Q: What does LDA give for hafnium tungsten zirconium carbide (HfWZr2C4) (R-3m, no. 166) (remark: doubtful: it includes the strain energy of another functional's geometry)?
A: The E_form is -0.78 eV atom⁻¹.